[CCSD(T)//ωB97X-D3(BJ)] gas-phase ligand-exchange reaction PtF6 + AlH(CH3)2 → PtHF5 + Al(CH3)2F (remark: not checked against measurements; a large T1 diagnostic; a species has a lower, rearranged form; strong spin-orbit coupling is left out): reaction enthalpy at 298 K = -288.1 kJ/mol